First-principles data

Na2GeN2 (C2/m) by GGA-PBEsol → mean distance from the Ge site to its 2 nearest neighbours 1.695 Å